Simulation summary

| compound | system | theory | remark | interaction potential at an internuclear distance of 3.25 Å [eV] | interaction potential at an internuclear distance of 3.5 Å [eV] |
|---|---|---|---|---|---|
| isolated neutral Mn–Rb diatomic system | lowest electronic state found, relative to the separate atoms | scalar-relativistic PBE0 | not checked against measurements | 0.033 | -0.124 |